First-principles data

## Cu4Si in I4/m, (110) surface, 4.0 Å film
r2SCAN results
surface energy γ: 1.84 J/m2

## ScNiSn in Pnma, no. 62, (100) slab, 13.2 Å film
HSE12 results
remark: doubtful: it includes the strain energy of another functional's geometry
surface energy γ: 1.70 J/m2

## AuGaSe2 in I-42m, no. 121, (101) slab, 5.1 Å film
r2SCAN+D3(BJ)-ATM+SOC results
remark: doubtful: it includes the strain energy of another functional's geometry
surface energy γ: 0.37 J/m2

## La3AlO in Cmcm, (100) surface, 5.7 Å film
SevenNet-l3i5 (machine-learned potential) results
surface energy γ: 0.44 J/m2